DD-PBE0 on HSE06 geometries gives a gallium–nitrogen divacancy (Vac$_{Ga}$–Vac$_{N}$) in wurtzite GaN (charge +1, spin 1/2, about C1 symmetry, nucleus: Ga with 4 N at 1.92 to 1.95 Å, 1.92 Å from the atom with the most spin) (remark: the isotropic part lacks core polarization) a gallium-69 contact hyperfine constant of -104 MHz and a Ga-69 dipolar hyperfine constant A$_{dip}$ (A∥ = A$_{iso}$ + 2A_dip) of 1.18 MHz.